amorphous SiO2 with 4.1 OH per nm², band of the antisymmetric deformation of CH3 bonded to C (mixed with the antisymmetric deformation of CH3 bonded to N; scissor of CH2 bonded to C and N; 5 modes per cell) at the reacting site before the step (O)2Hf(NEtMe)2* + H2O → (O)2Hf(NEtMe)(OH)* + HNEtMe (earlier: Hf(NEtMe)4 binds at O-H and loses NEtMe as HNEtMe, then the grafted group loses NEtMe as HNEtMe to another O-H), 1.5 nm² cell by rev-vdW-DF2 (remark: not checked against measurements; one small patch, and a learned potential made the glass) => IR band intensity per simulation cell (electric field along the surface normal) 2.6 km/mol